First-principles data

1. Al2Sc3Zn (P4/mmm, No. 123), Li_Zn, 1 in 4: DFT-HSE06 electronic DOS in a window of about ±0.4 eV centered on the Fermi energy 0.400 states/eV per atom